Calculated properties

YSc2InN4 [I-4m2], Ti atom occupying a Sc lattice site (Ti_Sc) (site 2 of 2), 12.5% Ti
functional: DFT-PBEsol
unit-cell edge length a: 4.610 Å
cell parameter along the c axis: 9.183 Å
avg. dopant–NN distance (6 neighbors): 2.201 Å
volumetric strain based on volume per atom: -1.195 %

Mn2NiSi(100) [I-4m2], 5.4 Å film
functional: PW91
N(E) within ~0.2 eV of EF: 1.123 states/eV per atom
spin polarization near the Fermi level: -2.20 %
maximum spin magnetic moment on a single atom: 3.528 μB

WMoN2 [P3m1], S atom occupying a N lattice site (S_N) (site 3 of 4), under -1.6% of biaxial strain in the (0001) plane, 25% S
functional: r²SCAN+rVV10
N(E) within ~0.4 eV of EF: 0.497 states/eV per atom

Zr2PtZn(110) [P4mm], 7.1 Å film
functional: DFT-PBEsol
electron work function: 4.1 eV

ScAl3O6 [R3]
functional: MACE-MPA-0 (machine-learned potential)
speed of sound (shear waves, polycrystal): 5.368 km/s
Debye temperature from elastic constants: 841.1 K

FeTeS [Pmn2_1]
functional: DFT-PBEsol
formation enthalpy: -0.4 eV atom⁻¹

WSeTe, neutral Te vacancy (V_Te) in a sheet, 36-atom cell, from the pure elements
functional: DFT-PBEsol
defect formation enthalpy ΔHf: 1.9 eV

TiNbRu4Al2 [R-3m]
functional: DFT (LDA)
unit-cell edge length a: 4.271 Å
cell parameter along the c axis: 20.91 Å